## MnFe4Ni (space group Amm2)
HSE06 hybrid DFT results
remark: doubtful: it includes the strain energy of another functional's geometry
E_form: 0.12 eV atom⁻¹

## Hf2NiZnN (space group P4/nmm)
MACE-MPA-0 (machine-learned potential) results
E_form: -0.90 eV atom⁻¹

## NbWS3Se (space group Pm), sheet, 1 layer
r2SCAN+D3(BJ) results
E_form: -0.96 eV atom⁻¹

## AgInSTe (space group Cc)
r2SCAN meta-GGA results
E_form: -0.46 eV atom⁻¹

## La2Ni2Ga (space group C2/c)
BEEF-vdW results
remark: doubtful: it includes the strain energy of another functional's geometry
E_form: -0.50 eV atom⁻¹

## MoAs2 (space group Cmc21)
PET-OMat-S (machine-learned potential) results
E_form: -0.19 eV atom⁻¹

## PtSn4 (space group P4/nbm)
PET-OMAD-S (machine-learned potential) results
E_form: -0.34 eV atom⁻¹

## CaLa3InSnGe4 (space group Pm)
DFT (PBEsol) results
E_form: -0.78 eV atom⁻¹

## Sr5PbTe6 (space group P-31m)
SevenNet-l3i5 (machine-learned potential) results
E_form: -1.50 eV atom⁻¹

## InGaAl2O6 (space group C2/c)
rMS-RPBEl results
remark: doubtful: it includes the strain energy of another functional's geometry
E_form: -2.15 eV atom⁻¹

## nickel(II) selenide (space group P4_2/mnm)
MS0 results
remark: doubtful: it includes the strain energy of another functional's geometry
E_form: -0.17 eV atom⁻¹
measured: NiSe (phase not stated): formation enthalpy = -74.893 kJ/mol

## Zr6GaBi2 (space group P-62m)
DFT-LDA results
remark: doubtful: it includes the strain energy of another functional's geometry
E_form: -0.50 eV atom⁻¹

## BePb3S4 (space group P-43m)
r2SCAN meta-GGA results
E_form: -0.50 eV atom⁻¹

## Rb2CdFCl3 (space group Immm)
DFT-LDA results
remark: doubtful: it includes the strain energy of another functional's geometry
E_form: -1.99 eV atom⁻¹

## SrCrNiP2 (space group I-4m2)
r2SCAN meta-GGA results
E_form: -0.82 eV atom⁻¹

## Ti2Ru4PtAl3 (space group R3m)
r2SCAN+SOC results
remark: doubtful: it includes the strain energy of another functional's geometry
E_form: -0.95 eV atom⁻¹

## La2Zn2In (space group P4/mbm)
AM05 results
remark: doubtful: it includes the strain energy of another functional's geometry
E_form: -0.35 eV atom⁻¹

## B27-titanium monoboride
MACE-MPA-0 (machine-learned potential) results
E_form: -0.85 eV atom⁻¹
measured: formation enthalpy = -160 kJ/mol, or -0.829 eV/atom (298 K)

## Li4TaNbV2S8 (space group Imm2)
BLYP results
remark: doubtful: it includes the strain energy of another functional's geometry
E_form: -1.25 eV atom⁻¹

## Ti2ZnGe3 (space group Amm2)
r2SCAN meta-GGA results
E_form: -0.40 eV atom⁻¹

## InSnBr3 (space group R3c)
PET-OMAD-S (machine-learned potential) results
E_form: -0.80 eV atom⁻¹

## CaGa2SiN4 (space group I-42m)
r2SCAN meta-GGA results
E_form: -0.93 eV atom⁻¹

## B19 TiAu martensite
DFT (PBEsol) results
E_form: -0.44 eV atom⁻¹

## NbMoAs2 (space group Pc)
optPBE-vdW results
E_form: -0.39 eV atom⁻¹

## Ti2Ni12AlGa (space group I4/mmm)
OFR2 results
remark: doubtful: it includes the strain energy of another functional's geometry
E_form: -0.45 eV atom⁻¹

## Sc2Hf3ZrAl6 (space group Imm2)
PET-OMAD-S (machine-learned potential) results
E_form: -0.41 eV atom⁻¹

## La2Co4SiGeN2 (space group Amm2)
HSE06 hybrid DFT results
remark: doubtful
E_form: -0.63 eV atom⁻¹

## InBiO2 (space group R-3m)
r2SCAN+D3(BJ)-ATM results
E_form: -1.39 eV atom⁻¹

## Pd3AuSb8 (space group R-3)
mBEEF results
remark: doubtful: it includes the strain energy of another functional's geometry
E_form: -0.39 eV atom⁻¹

## ScInO3 (space group R-3)
DFT (PBEsol) results
E_form: -2.56 eV atom⁻¹

## strontium metatantalate (space group P-31m)
TM results
remark: doubtful: it includes the strain energy of another functional's geometry
E_form: -3.03 eV atom⁻¹

## ZrSnS4 (space group P21/m), sheet, 1 layer
MACE-MPA-0+D3(BJ) (machine-learned potential) results
E_form: -0.97 eV atom⁻¹